Simulation summary

B diffusion along the (11-21)[1-100] symmetric tilt grain boundary in hcp Ru by r2SCAN (remark: this method missed its lab check) -> E$_{segr}$ vs the solute in its ground-state site in bulk Ru (<0 = bound) -0.35 eV